1. Ni2Co(PO4)2 (P21): r2SCAN+U per-atom electron population of the occupied O(2p) states 5.1, barycentre of the filled part of the O 2p band referenced to the valence band edge E_v -3.84 eV
2. Co3FeZr2 (R-3m, #166): r2SCAN per-atom electron population of the occupied Zr(4d) states 3.2, barycentre of the filled part of the Zr 4d band referenced to the Fermi energy -2.56 eV, per-atom electron population of the occupied Fe(3d) states 6.7, barycentre of the filled part of the Fe 3d band referenced to the Fermi energy -3.00 eV, per-atom electron population of the occupied Co(3d) states 7.8, barycentre of the filled part of the Co 3d band referenced to the Fermi energy -2.55 eV
3. HfZnTeO6 (P-31c, #163): r2SCAN per-atom electron population of the occupied Zn(3d) states 10, barycentre of the filled part of the Zn 3d band referenced to the valence band edge E_v -4.11 eV, per-atom electron population of the occupied Hf(5d) states 1.6, barycentre of the filled part of the Hf 5d band referenced to the valence band edge E_v -3.20 eV, per-atom electron population of the occupied Te(5s) states 0.7, barycentre of the filled part of the Te 5s band referenced to the valence band edge E_v -9.18 eV
4. C4H10BaN8O6 (P-1, #2): r2SCAN+rVV10 per-atom electron population of the occupied Ba(5p) states 6.0, barycentre of the filled part of the Ba 5p band referenced to the valence band edge E_v -10.64 eV, per-atom electron population of the occupied C(2p) states 2.2, barycentre of the filled part of the C 2p band referenced to the valence band edge E_v -6.18 eV, per-atom electron population of the occupied O(2p) states 5.0, barycentre of the filled part of the O 2p band referenced to the valence band edge E_v -4.15 eV
5. SnAlZr4 (I422, #97): r2SCAN per-atom electron population of the occupied Zr(4d) states 3.1, barycentre of the filled part of the Zr 4d band referenced to the Fermi energy -1.11 eV, per-atom electron population of the occupied Al(3p) states 2.4, barycentre of the filled part of the Al 3p band referenced to the Fermi energy -2.03 eV, per-atom electron population of the occupied Sn(5s) states 1.2, barycentre of the filled part of the Sn 5s band referenced to the Fermi energy -7.97 eV
6. FeY2LaCa (P4/mmm, #123): r2SCAN per-atom electron population of the occupied La(5d) states 2.6, barycentre of the filled part of the La 5d band referenced to the Fermi energy -1.36 eV, per-atom electron population of the occupied La(4f) states 0.2, barycentre of the filled part of the La 4f band referenced to the Fermi energy -0.90 eV, per-atom electron population of the occupied Y(4d) states 2.0, barycentre of the filled part of the Y 4d band referenced to the Fermi energy -1.27 eV
7. Zr5Si3S (P6_3/mcm, #193): r2SCAN per-atom electron population of the occupied Zr(4d) states 3.1, barycentre of the filled part of the Zr 4d band referenced to the Fermi energy -2.42 eV, per-atom electron population of the occupied Si(3p) states 3.0, barycentre of the filled part of the Si 3p band referenced to the Fermi energy -2.80 eV, per-atom electron population of the occupied S(3p) states 4.4, barycentre of the filled part of the S 3p band referenced to the Fermi energy -5.67 eV
8. DyCuAs2 (P4/nmm): r2SCAN per-atom electron population of the occupied Dy(5d) states 2.2, per-atom electron population of the occupied Cu(3d) states 9.7, barycentre of the filled part of the Cu 3d band referenced to the Fermi energy -3.03 eV, per-atom electron population of the occupied As(4s) states 1.6, barycentre of the filled part of the As 4s band referenced to the Fermi energy -11.10 eV, per-atom electron population of the occupied As(4p) states 3.7
9. Ir2Mg (P6_3/mmc, #194): r2SCAN per-atom electron population of the occupied Ir(5d) states 8.1, barycentre of the filled part of the Ir 5d band referenced to the Fermi energy -3.30 eV
10. Ca2MgSn9 (P4/mmm): r2SCAN per-atom electron population of the occupied Sn(5s) states 1.7, barycentre of the filled part of the Sn 5s band referenced to the Fermi energy -6.83 eV, per-atom electron population of the occupied Sn(5p) states 2.7, barycentre of the filled part of the Sn 5p band referenced to the Fermi energy -3.03 eV
11. Ga3Zn4MgY2 (P-4m2, #115): r2SCAN per-atom electron population of the occupied Y(4d) states 2.4, barycentre of the filled part of the Y 4d band referenced to the Fermi energy -2.10 eV, per-atom electron population of the occupied Zn(3d) states 9.9, barycentre of the filled part of the Zn 3d band referenced to the Fermi energy -7.61 eV, per-atom electron population of the occupied Ga(4s) states 1.4, barycentre of the filled part of the Ga 4s band referenced to the Fermi energy -6.79 eV
12. Ag4IrSc5 (P4/mmm, #123): r2SCAN per-atom electron population of the occupied Sc(3d) states 1.8, barycentre of the filled part of the Sc 3d band referenced to the Fermi energy -2.07 eV, per-atom electron population of the occupied Ir(5d) states 8.2, barycentre of the filled part of the Ir 5d band referenced to the Fermi energy -3.08 eV, per-atom electron population of the occupied Ag(4d) states 9.7, barycentre of the filled part of the Ag 4d band referenced to the Fermi energy -5.38 eV